Computed values

Compound & Symmetry & Method & Result & expt. \\
\hline
CoPdSi & P-62m & GGA-PBEsol & unit cell dimension a 5.951 Å; c-axis lattice parameter 3.589 Å & - \\
zinc-blende ZnS & F-43m & GGA-PBEsol & unit cell dimension a 5.358 Å; theoretical density 4.208 g/cc; ⟨dNN⟩ 2.320 Å; average distance from S to its 4 nearest neighbors 2.320 Å & a = 5.406 Å (sphalerite, synthetic), density = 4.08 g/cm³ (zincblende, theoretical (fully dense)) \\